Computed values

- monoclinic CaMgScWO$_{6}$ in Cm: PBEsol (remark: without LO-TO splitting) top zone-centre optical mode 780 cm-1
- trigonal GeSe$_{2}$ in P3$_{1}$21: DD-RSH-CAM calculated energy gap 2.26 eV [observed: GeSe2 (amorphous): optical gap = 2.24 eV (298 K, approximate)]
- orthorhombic SrO$_{2}$ in Immm: HSE06 calculated energy gap 4.24 eV
- BaSr3Mg2SbAs3 in Cm: PBEsol m$_{h}$* (harmonic average over directions) 0.355 m0, G$_{H}$ 23.27 GPa, VRH Young's modulus 58.34 GPa, largest normal-mode wavenumber at the simulation cell's Brillouin-zone center 267.4 cm-1, excess enthalpy over a mechanical mixture of Cm BaSr$_{3}$Mg$_{2}$Sb$_{4}$ and Cm BaSr$_{3}$Mg$_{2}$As$_{4}$ 5.614 meV/atom, Poisson's ratio (Voigt–Reuss–Hill average) 0.254
- tetragonal ZnInAlS$_{4}$ in I$\bar{4}$: r²SCAN density 3.555 g/cm3, average distance from each atom to its closest neighbor 2.309 Å, unit cell dimension a 5.320 Å, unit cell dimension c 11.07 Å, mean In-site bond distance (CN = 4) 2.472 Å
- orthorhombic Zr$_{2}$TiSiO$_{8}$ in C222: PBEsol (remark: doubtful) m$_{h}$* (harmonic average over directions) 3.118 m0
- tetragonal CoPd$_{2}$Al$_{3}$ in P4/mmm: r2SCAN+rVV10 net magnetic moment μ 0.11 Bohr magnetons per atom
- Mg5PdIn in P4/mmm: revTPSS calculated energy gap 0.00 eV
- tetragonal Ti$_{2}$Pt$_{2}$NiCuAl$_{2}$ in P$\bar{4}$m2, -2% uniaxial strain along [001]: PBEsol V/N 13.9 Å³/atom
- CsNa2ScCl6 in R3: HSE06 calculated energy gap 5.69 eV
- trigonal GeSn$_{2}$S$_{5}$Se in P3m1: MACE-MPA-0+D3(BJ) (machine-learned potential) (remark: without LO-TO splitting) top zone-centre optical mode 359 cm-1
- rhombohedral Sn$_{3}$Ge$_{2}$SiN$_{8}$ in R3m: HSE06 lowest optical phonon frequency at Γ (imaginary shown as negative) 97.31 cm-1
- tetragonal ordered Hf$_{1.5}$Ti$_{0.5}$Rh in P4mm, -2.25% biaxial strain in the (001) plane, other dimensions held: SCAN calculated energy gap 0.00 eV
- rhombohedral CdAlBiS in R3m: PBEsol K$_{0}$ 48 GPa
- monoclinic Si$_{3}$C$_{2}$ in Cm, +1.6% biaxial strain in the (001) plane: MEAM (force field) (remark: doubtful: it relaxed to a cell whose proportions differ from the given one's by over 8%; without LO-TO splitting) top zone-centre optical mode 1284 cm-1
- triclinic LuMoO$_{4}$Cl in P$\bar{1}$, +2% biaxial strain in the (001) plane, other dimensions held: optB88-vdW calculated energy gap 2.69 eV